Relaxed structures from a DFT study of the etch step *AsH2 + *AsH → *As + AsH3(g) (AsH3 forming from AsH2 and a neighbouring AsH; once the site has reacted with 3 HCl) on bare InAs(110)

They can include metastable forms and reference structures, such as a clean host or a free molecule. Learned potentials proposed many of the starting structures, and made any amorphous part.

A slab (As30ClHIn30), relaxed in r2SCAN+rVV10 with the first 24 atoms held:
62
Lattice="12.9027 0 0 0 12.1648 0 0 0 22.5" pbc="T T F"
As 2.15 1.718 6.001
As 6.451 1.719 6
As 10.752 1.718 6.001
As 2.151 7.801 6
As 6.451 7.801 6
As 10.752 7.801 6
In 0 0.429 6.723
In 4.301 0.43 6.723
In 8.601 0.43 6.723
In 0 6.512 6.723
In 4.301 6.512 6.723
In 8.602 6.512 6.723
In 2.15 3.001 8.326
In 6.451 3 8.326
In 10.753 3.001 8.326
In 2.151 9.083 8.326
In 6.451 9.083 8.326
In 10.752 9.083 8.326
As 0 4.536 8.421
As 4.301 4.535 8.42
As 8.602 4.535 8.42
As 0 10.617 8.421
As 4.301 10.618 8.421
As 8.602 10.618 8.421
As 6.447 1.523 10.531
As 2.146 1.546 10.558
As 10.759 1.539 10.562
In 0.004 6.058 10.574
In 4.297 6.087 10.567
In 8.602 6.091 10.562
As 2.139 7.626 10.557
As 6.45 7.642 10.578
As 10.766 7.621 10.552
In 0.006 12.148 10.578
In 4.281 12.156 10.573
In 8.612 12.16 10.56
In 6.433 3.082 12.66
As 0.028 4.508 12.71
As 8.619 4.538 12.707
As 4.273 4.565 12.733
As 0.014 10.624 12.734
As 4.284 10.645 12.705
As 8.608 10.566 12.672
In 2.177 2.945 12.819
In 10.768 3.002 12.783
In 2.171 9.074 12.793
In 6.402 9.083 12.834
In 10.783 9.063 12.785
In 8.801 0.326 14.379
In 0.024 0.434 14.444
In 0.006 6.502 14.387
In 8.592 6.528 14.39
In 4.29 6.551 14.443
As 6.406 1.363 14.686
In 4.038 0.02 14.824
As 2.125 7.818 15.136
As 10.757 7.789 15.111
As 2.127 1.761 15.173
As 10.783 1.754 15.154
As 6.461 7.812 15.159
H 6.562 2.296 15.865
Cl 4.32 10.731 16.693

A slab (As30ClHIn30), relaxed in r2SCAN+rVV10 with the first 24 atoms held:
62
Lattice="12.9027 0 0 0 12.1648 0 0 0 25" pbc="T T F"
As 2.15 1.718 6.001
As 6.451 1.719 6
As 10.752 1.718 6.001
As 2.151 7.801 6
As 6.451 7.801 6
As 10.752 7.801 6
In 0 0.429 6.724
In 4.301 0.43 6.723
In 8.601 0.43 6.723
In 0 6.512 6.723
In 4.301 6.512 6.723
In 8.602 6.512 6.723
In 2.15 3.001 8.326
In 6.451 3 8.326
In 10.753 3.001 8.326
In 2.151 9.083 8.326
In 6.451 9.083 8.326
In 10.752 9.083 8.326
As 0 4.536 8.421
As 4.301 4.535 8.42
As 8.602 4.535 8.42
As 0 10.617 8.421
As 4.301 10.618 8.421
As 8.602 10.618 8.421
As 6.447 1.523 10.53
As 2.146 1.547 10.559
As 10.76 1.539 10.562
In 0.005 6.058 10.574
In 4.298 6.089 10.566
In 8.6 6.091 10.562
As 2.14 7.627 10.559
As 6.45 7.644 10.58
As 10.766 7.622 10.553
In 0.007 12.148 10.577
In 4.281 12.156 10.572
In 8.613 12.159 10.56
In 6.431 3.078 12.662
As 0.027 4.509 12.71
As 8.616 4.535 12.706
As 4.273 4.565 12.733
As 0.014 10.624 12.734
As 4.284 10.648 12.706
As 8.607 10.569 12.674
In 2.176 2.947 12.82
In 10.768 3.003 12.783
In 2.172 9.076 12.795
In 6.401 9.086 12.838
In 10.781 9.064 12.786
In 8.805 0.327 14.384
In 0.024 0.434 14.444
In 0.004 6.502 14.388
In 8.591 6.526 14.389
In 4.289 6.55 14.444
As 6.406 1.359 14.689
In 4.034 0.019 14.825
As 2.124 7.818 15.137
As 10.755 7.79 15.111
As 2.126 1.762 15.174
As 10.785 1.758 15.155
As 6.461 7.811 15.159
H 6.558 2.294 15.868
Cl 4.309 10.725 16.69

A slab (As30Cl2H2In30), relaxed in r2SCAN+rVV10 with the first 24 atoms held:
64
Lattice="12.9027 0 0 0 12.1648 0 0 0 25" pbc="T T F"
As 2.15 1.718 6.001
As 6.451 1.719 6
As 10.752 1.718 6.001
As 2.151 7.801 6
As 6.451 7.801 6
As 10.752 7.801 6
In 0 0.429 6.724
In 4.301 0.43 6.723
In 8.601 0.43 6.723
In 0 6.512 6.723
In 4.301 6.512 6.723
In 8.602 6.512 6.723
In 2.15 3.001 8.326
In 6.451 3 8.326
In 10.753 3.001 8.326
In 2.151 9.083 8.326
In 6.451 9.083 8.326
In 10.752 9.083 8.326
As 0 4.536 8.421
As 4.301 4.535 8.42
As 8.602 4.535 8.42
As 0 10.617 8.421
As 4.301 10.618 8.421
As 8.602 10.618 8.421
As 6.45 1.52 10.538
As 10.77 7.599 10.53
In 8.626 0.01 10.557
As 2.148 1.538 10.556
As 10.773 1.532 10.552
In 0.01 6.044 10.578
In 4.289 6.103 10.557
In 8.595 6.086 10.568
As 2.128 7.632 10.557
As 6.448 7.65 10.59
In 0.014 12.133 10.584
In 4.281 12.149 10.582
In 6.472 3.153 12.602
As 8.582 10.578 12.638
As 0.003 4.487 12.706
As 4.265 4.564 12.706
As 8.659 4.564 12.737
In 10.752 9.034 12.749
As 4.28 10.627 12.71
In 2.164 2.949 12.805
In 10.754 2.944 12.791
In 2.153 9.066 12.801
As 12.893 10.622 12.75
In 6.406 9.065 12.879
In 0.029 0.452 14.45
In -0.001 6.488 14.373
In 4.286 6.535 14.433
In 8.589 6.56 14.442
In 9.286 11.896 14.737
As 6.052 1.649 14.778
In 3.922 12.103 14.846
As 2.118 7.796 15.132
As 10.774 7.813 15.104
As 2.114 1.776 15.17
As 10.786 1.754 15.166
As 6.432 7.801 15.204
H 7.35 1.095 15.334
H 5.867 2.669 15.873
Cl 4.235 10.667 16.707
Cl 8.544 10.735 16.654

A slab (As30Cl2H2In30), relaxed in r2SCAN+rVV10 with the first 24 atoms held:
64
Lattice="12.9027 0 0 0 12.1648 0 0 0 25" pbc="T T F"
As 2.15 1.718 6.001
As 6.451 1.719 6
As 10.752 1.718 6.001
As 2.151 7.801 6
As 6.451 7.801 6
As 10.752 7.801 6
In 0 0.429 6.724
In 4.301 0.43 6.723
In 8.601 0.43 6.723
In 0 6.512 6.723
In 4.301 6.512 6.723
In 8.602 6.512 6.723
In 2.15 3.001 8.326
In 6.451 3 8.326
In 10.753 3.001 8.326
In 2.151 9.083 8.326
In 6.451 9.083 8.326
In 10.752 9.083 8.326
As 0 4.536 8.421
As 4.301 4.535 8.42
As 8.602 4.535 8.42
As 0 10.617 8.421
As 4.301 10.618 8.421
As 8.602 10.618 8.421
As 6.447 1.524 10.542
As 10.778 7.584 10.518
In 8.623 0.005 10.564
As 2.147 1.542 10.558
As 10.768 1.531 10.551
In 0.017 6.036 10.578
In 4.288 6.105 10.557
In 8.592 6.089 10.567
As 2.127 7.633 10.556
As 6.445 7.654 10.592
In 0.013 12.135 10.585
In 4.278 12.151 10.581
In 6.457 3.18 12.596
As 8.627 10.537 12.62
As 12.899 4.485 12.709
As 4.252 4.578 12.714
As 8.653 4.574 12.74
In 10.786 9.009 12.737
As 4.281 10.638 12.717
In 2.159 2.95 12.81
In 10.742 2.944 12.788
In 2.159 9.068 12.799
As 12.901 10.627 12.752
In 6.416 9.079 12.877
H 7.111 0.386 14.214
In 0.003 6.484 14.379
In 4.287 6.553 14.438
In 8.59 6.572 14.443
In 0.002 0.458 14.455
As 6.132 1.467 14.631
In 9.268 11.888 14.731
In 3.867 12.107 14.86
As 2.114 7.805 15.134
As 10.782 7.815 15.106
As 2.081 1.788 15.181
As 10.755 1.753 15.163
As 6.435 7.817 15.204
H 6.848 1.89 15.889
Cl 4.192 10.67 16.717
Cl 8.45 10.792 16.654

A slab (As30Cl2H2In30), relaxed in r2SCAN+rVV10 with the first 24 atoms held:
64
Lattice="12.9027 0 0 0 12.1648 0 0 0 25" pbc="T T F"
As 2.15 1.718 6.001
As 6.451 1.719 6
As 10.752 1.718 6.001
As 2.151 7.801 6
As 6.451 7.801 6
As 10.752 7.801 6
In 0 0.429 6.724
In 4.301 0.43 6.723
In 8.601 0.43 6.723
In 0 6.512 6.723
In 4.301 6.512 6.723
In 8.602 6.512 6.723
In 2.15 3.001 8.326
In 6.451 3 8.326
In 10.753 3.001 8.326
In 2.151 9.083 8.326
In 6.451 9.083 8.326
In 10.752 9.083 8.326
As 0 4.536 8.421
As 4.301 4.535 8.42
As 8.602 4.535 8.42
As 0 10.617 8.421
As 4.301 10.618 8.421
As 8.602 10.618 8.421
As 2.133 1.522 10.548
As 6.438 1.466 10.497
In 4.266 6.118 10.54
In 8.666 6.155 10.514
As 10.762 1.521 10.558
In 12.9 6.032 10.594
As 2.112 7.639 10.567
As 6.453 7.627 10.557
As 10.809 7.678 10.574
In 4.246 12.118 10.62
In 8.634 12.142 10.577
In 12.901 12.114 10.605
In 6.5 3.295 12.346
As 8.717 4.602 12.633
As 0 4.417 12.698
As 4.258 4.554 12.668
As 8.565 10.619 12.713
In 2.192 2.898 12.808
In 10.74 2.887 12.831
In 2.145 9.049 12.835
In 6.414 9.065 12.801
In 10.751 9.113 12.834
As 0.014 10.643 12.802
As 4.277 10.617 12.783
In 12.872 6.416 14.356
In 4.27 6.498 14.407
In 8.585 6.525 14.386
Cl 6.789 2.074 14.524
In 0.054 0.444 14.558
In 8.661 0.114 14.742
As 2.088 7.705 15.128
As 6.429 7.771 15.124
As 10.756 7.757 15.116
In 3.938 11.924 15.064
As 10.714 1.682 15.21
As 2.229 1.771 15.179
As 6.474 11.658 16.215
Cl 2.948 10.561 16.793
H 6.549 10.43 17.085
H 6.527 0.514 17.323

A slab (As30Cl3H3In30), relaxed in r2SCAN+rVV10 with the first 24 atoms held:
66
Lattice="12.9027 0 0 0 12.1648 0 0 0 25" pbc="T T F"
As 2.15 1.718 6.001
As 6.451 1.719 6
As 10.752 1.718 6.001
As 2.151 7.801 6
As 6.451 7.801 6
As 10.752 7.801 6
In 0 0.429 6.724
In 4.301 0.43 6.723
In 8.601 0.43 6.723
In 0 6.512 6.723
In 4.301 6.512 6.723
In 8.602 6.512 6.723
In 2.15 3.001 8.326
In 6.451 3 8.326
In 10.753 3.001 8.326
In 2.151 9.083 8.326
In 6.451 9.083 8.326
In 10.752 9.083 8.326
As 0 4.536 8.421
As 4.301 4.535 8.42
As 8.602 4.535 8.42
As 0 10.617 8.421
As 4.301 10.618 8.421
As 8.602 10.618 8.421
As 2.117 1.512 10.541
As 6.441 1.472 10.495
In 4.253 6.12 10.532
In 8.684 6.145 10.53
As 6.457 7.603 10.529
As 10.772 1.522 10.558
In 12.898 6.023 10.606
As 2.106 7.64 10.573
As 10.814 7.674 10.572
In 4.243 12.129 10.62
In 8.641 12.149 10.576
In 12.893 12.095 10.613
In 6.551 3.297 12.353
As 4.252 4.5 12.62
As 12.892 4.427 12.725
As 8.733 4.64 12.656
In 6.429 9.144 12.674
As 8.594 10.639 12.728
In 2.164 2.873 12.805
In 10.714 2.892 12.829
In 2.135 9.057 12.836
As 4.267 10.63 12.791
As 12.891 10.619 12.807
In 10.729 9.054 12.858
In 4.065 6.369 14.39
In 12.843 6.415 14.405
In 0.031 0.433 14.549
Cl 6.709 1.986 14.468
As 6.456 7.415 14.692
In 8.667 0.147 14.762
In 8.826 6.113 14.845
In 3.954 11.941 15.081
As 10.722 1.707 15.221
As 2.214 1.758 15.182
As 2.053 7.734 15.168
As 10.78 7.802 15.175
H 6.283 8.324 15.885
As 6.494 11.653 16.236
Cl 8.551 4.609 16.673
Cl 3.01 10.53 16.799
H 6.583 10.414 17.094
H 6.547 0.486 17.362

A slab (As30Cl3H3In30), relaxed in r2SCAN+rVV10 with the first 24 atoms held:
66
Lattice="12.9027 0 0 0 12.1648 0 0 0 25" pbc="T T F"
As 2.15 1.718 6.001
As 6.451 1.719 6
As 10.752 1.718 6.001
As 2.151 7.801 6
As 6.451 7.801 6
As 10.752 7.801 6
In 0 0.429 6.724
In 4.301 0.43 6.723
In 8.601 0.43 6.723
In 0 6.512 6.723
In 4.301 6.512 6.723
In 8.602 6.512 6.723
In 2.15 3.001 8.326
In 6.451 3 8.326
In 10.753 3.001 8.326
In 2.151 9.083 8.326
In 6.451 9.083 8.326
In 10.752 9.083 8.326
As 0 4.536 8.421
As 4.301 4.535 8.42
As 8.602 4.535 8.42
As 0 10.617 8.421
As 4.301 10.618 8.421
As 8.602 10.618 8.421
As 2.121 1.535 10.539
As 6.448 1.482 10.511
As 10.781 1.547 10.553
In 12.9 6.05 10.587
In 4.277 6.089 10.559
In 8.621 6.091 10.56
As 2.13 7.634 10.576
As 6.447 7.618 10.555
As 10.769 7.632 10.574
In 4.248 12.147 10.59
In 12.898 12.12 10.59
In 8.654 12.162 10.568
In 6.455 3.111 12.554
As 0.012 4.522 12.74
As 4.229 4.473 12.679
As 8.678 4.482 12.684
In 6.418 9.202 12.687
As 8.624 10.633 12.685
In 2.101 2.855 12.831
In 10.817 2.882 12.847
In 2.118 9.136 12.784
In 10.803 9.122 12.789
As -0.001 10.714 12.78
As 4.262 10.694 12.763
In 4.035 6.395 14.393
In 8.878 6.412 14.394
In 0.001 6.52 14.422
Cl 6.473 1.438 14.525
As 6.453 7.433 14.703
In 8.911 0.031 14.764
In 12.9 0.232 14.885
In 3.894 12.058 15.022
As 2.128 1.786 15.186
As 10.75 1.775 15.207
As 2.108 7.878 15.175
As 10.807 7.889 15.187
H 6.448 8.378 15.877
Cl 0.05 10.641 16.545
Cl 8.044 10.862 16.533
As 4.543 10.55 17.053
H 3.138 10.808 17.583
H 5.103 11.753 17.789

A slab (As30Cl3H3In30), relaxed in r2SCAN+rVV10 with the first 24 atoms held:
66
Lattice="12.9027 0 0 0 12.1648 0 0 0 25" pbc="T T F"
As 2.15 1.718 6.001
As 6.451 1.719 6
As 10.752 1.718 6.001
As 2.151 7.801 6
As 6.451 7.801 6
As 10.752 7.801 6
In 0 0.429 6.724
In 4.301 0.43 6.723
In 8.601 0.43 6.723
In 0 6.512 6.723
In 4.301 6.512 6.723
In 8.602 6.512 6.723
In 2.15 3.001 8.326
In 6.451 3 8.326
In 10.753 3.001 8.326
In 2.151 9.083 8.326
In 6.451 9.083 8.326
In 10.752 9.083 8.326
As 0 4.536 8.421
As 4.301 4.535 8.42
As 8.602 4.535 8.42
As 0 10.617 8.421
As 4.301 10.618 8.421
As 8.602 10.618 8.421
As 6.452 1.499 10.5
In 4.234 6.106 10.55
In 8.669 6.107 10.549
As 6.451 7.573 10.512
In 4.254 0.005 10.572
In 8.649 0.003 10.573
As 2.119 1.545 10.574
As 10.783 1.545 10.575
In 0 5.995 10.639
As 2.1 7.634 10.562
As 10.803 7.635 10.562
In 0 12.118 10.591
In 6.451 3.351 12.345
As 4.213 4.608 12.692
As 8.691 4.607 12.689
In 6.452 9.056 12.685
As 0.001 10.577 12.727
As 4.315 10.594 12.685
As 8.588 10.594 12.687
As 0 4.475 12.836
In 2.163 9.027 12.829
In 10.741 9.028 12.83
In 2.188 2.918 12.854
In 10.717 2.918 12.854
Cl 6.453 1.772 14.355
In 0 0.358 14.465
In 12.901 6.521 14.507
In 4.223 0.054 14.725
In 8.677 0.058 14.725
As 6.451 7.395 14.726
In 8.813 6.137 14.846
In 4.086 6.139 14.851
As 2.194 1.651 15.223
As 10.708 1.651 15.223
As 2.136 7.843 15.173
As 10.763 7.841 15.174
H 6.457 8.345 15.9
As 6.449 11.559 16.265
Cl 4.203 4.516 16.598
Cl 8.696 4.515 16.594
H 6.446 10.345 17.162
H 6.447 0.433 17.356

A slab (As29Cl3In30), relaxed in r2SCAN+rVV10 with the first 24 atoms held:
62
Lattice="12.9027 0 0 0 12.1648 0 0 0 25" pbc="T T F"
As 2.15 1.718 6.001
As 6.451 1.719 6
As 10.752 1.718 6.001
As 2.151 7.801 6
As 6.451 7.801 6
As 10.752 7.801 6
In 0 0.429 6.724
In 4.301 0.43 6.723
In 8.601 0.43 6.723
In 0 6.512 6.723
In 4.301 6.512 6.723
In 8.602 6.512 6.723
In 2.15 3.001 8.326
In 6.451 3 8.326
In 10.753 3.001 8.326
In 2.151 9.083 8.326
In 6.451 9.083 8.326
In 10.752 9.083 8.326
As 0 4.536 8.421
As 4.301 4.535 8.42
As 8.602 4.535 8.42
As 0 10.617 8.421
As 4.301 10.618 8.421
As 8.602 10.618 8.421
As 6.451 1.489 10.508
As 2.135 1.541 10.553
As 10.766 1.542 10.553
In 0 6.068 10.569
In 4.301 6.084 10.575
In 8.602 6.086 10.574
As 2.142 7.627 10.56
As 6.451 7.644 10.588
As 10.76 7.628 10.561
In -0.001 12.134 10.588
In 4.263 12.154 10.567
In 8.639 12.154 10.567
In 6.453 3.144 12.526
As 0 4.515 12.697
As 4.266 4.546 12.749
As 8.639 4.548 12.748
As 4.304 10.617 12.674
As 8.598 10.619 12.675
In 2.142 2.961 12.793
In 10.761 2.962 12.793
In 2.155 9.076 12.797
In 10.747 9.077 12.799
As -0.001 10.637 12.763
In 6.452 9.083 12.861
In 0 6.503 14.383
In 4.314 6.551 14.448
In 8.589 6.551 14.448
In 12.9 0.469 14.47
Cl 6.456 1.416 14.493
In 3.951 12.155 14.741
In 8.94 12.163 14.74
As 2.134 7.805 15.126
As 10.769 7.805 15.126
As 2.142 1.793 15.159
As 10.757 1.795 15.159
As 6.451 7.831 15.196
Cl 4.544 10.924 16.658
Cl 8.35 10.93 16.657

A slab (As29Cl3In30), relaxed in r2SCAN+rVV10 with the first 24 atoms held:
62
Lattice="12.9027 0 0 0 12.1648 0 0 0 25" pbc="T T F"
As 2.15 1.718 6.001
As 6.451 1.719 6
As 10.752 1.718 6.001
As 2.151 7.801 6
As 6.451 7.801 6
As 10.752 7.801 6
In 0 0.429 6.724
In 4.301 0.43 6.723
In 8.601 0.43 6.723
In 0 6.512 6.723
In 4.301 6.512 6.723
In 8.602 6.512 6.723
In 2.15 3.001 8.326
In 6.451 3 8.326
In 10.753 3.001 8.326
In 2.151 9.083 8.326
In 6.451 9.083 8.326
In 10.752 9.083 8.326
As 0 4.536 8.421
As 4.301 4.535 8.42
As 8.602 4.535 8.42
As 0 10.617 8.421
As 4.301 10.618 8.421
As 8.602 10.618 8.421
As 2.13 1.515 10.522
As 6.431 1.455 10.495
In 4.32 6.117 10.547
As 10.756 1.538 10.572
In 8.618 6.118 10.559
In 12.899 6.068 10.565
As 2.139 7.624 10.556
As 10.774 7.65 10.563
As 6.459 7.686 10.608
In 4.236 12.103 10.63
In 8.625 12.146 10.559
In 12.887 12.124 10.585
In 6.539 3.173 12.447
In 2.216 2.938 12.733
As 0.065 4.504 12.684
As 4.332 4.523 12.658
As 8.72 4.557 12.703
As 8.554 10.53 12.667
In 10.842 2.964 12.82
In 2.105 9.054 12.806
In 10.805 9.086 12.812
As -0.001 10.69 12.763
As 4.19 10.675 12.839
In 6.303 9.096 12.916
In 8.991 0.268 14.309
In 0.027 6.466 14.399
In 4.323 6.452 14.407
In 8.609 6.538 14.408
Cl 6.742 1.55 14.455
In 0.12 0.36 14.696
As 2.14 1.993 15.129
As 2.18 7.723 15.118
As 10.788 7.779 15.12
In 3.539 11.984 15.085
As 10.815 1.762 15.226
As 6.447 7.751 15.188
Cl 1.332 10.889 16.254
Cl 5.167 11.226 16.628

A slab (As29Cl3In30), relaxed in r2SCAN+rVV10 with the first 24 atoms held:
62
Lattice="12.9027 0 0 0 12.1648 0 0 0 25" pbc="T T F"
As 2.15 1.718 6.001
As 6.451 1.719 6
As 10.752 1.718 6.001
As 2.151 7.801 6
As 6.451 7.801 6
As 10.752 7.801 6
In 0 0.429 6.724
In 4.301 0.43 6.723
In 8.601 0.43 6.723
In 0 6.512 6.723
In 4.301 6.512 6.723
In 8.602 6.512 6.723
In 2.15 3.001 8.326
In 6.451 3 8.326
In 10.753 3.001 8.326
In 2.151 9.083 8.326
In 6.451 9.083 8.326
In 10.752 9.083 8.326
As 0 4.536 8.421
As 4.301 4.535 8.42
As 8.602 4.535 8.42
As 0 10.617 8.421
As 4.301 10.618 8.421
As 8.602 10.618 8.421
In 8.627 0.002 10.549
As 6.44 1.497 10.513
As 2.129 1.546 10.559
As 10.768 1.549 10.574
In 0.002 6.052 10.588
In 4.299 6.073 10.587
In 8.616 6.106 10.555
As 2.143 7.616 10.557
As 6.449 7.638 10.575
As 10.775 7.633 10.553
In 12.899 12.131 10.586
In 4.253 12.154 10.57
In 6.51 3.225 12.476
As 8.571 10.53 12.639
As 8.657 4.642 12.718
As 4.302 10.596 12.666
As 12.885 10.602 12.736
In 2.162 2.955 12.808
In 10.747 3.056 12.774
As 0.029 4.538 12.756
As 4.281 4.55 12.777
In 10.751 8.997 12.842
In 2.149 9.057 12.798
In 6.401 8.989 12.891
In 8.983 0.263 14.29
In 0.004 0.431 14.423
Cl 6.596 1.437 14.426
In 4.337 6.545 14.51
In 12.878 6.534 14.468
In 3.961 12.124 14.734
In 8.587 6.258 14.841
As 2.147 7.814 15.138
As 2.14 1.747 15.168
As 10.785 1.814 15.176
As 6.477 7.808 15.211
As 10.728 7.798 15.163
Cl 8.557 4.493 16.48
Cl 4.968 11.155 16.633
